a-InGaZnO4 at a low density of 5.24 g/cm³, Ga atom (bonded to 5 O; 2.04 Å from the defect) at an O vacancy holding one H (charge +1; as H on metal; the missing O was bonded to 2 In and 1 Ga; nearest metals In at 2.0 Å, Ga at 2.0 Å, In at 2.1 Å, Ga at 3.0 Å and In at 3.5 Å) by DFT-r2SCAN (remark: not checked against measurements; a learned potential made the glass; without the cell's charged background, about 0.2 eV higher per unit of positive charge; with the core hole its sign may differ) → ΔE_B(Ga 1s, initial state) with respect to the pristine-film Ga average 0.51 eV, initial-state Ga 1s core-level binding energy shift relative to the same atom in the defect-free structure -0.08 eV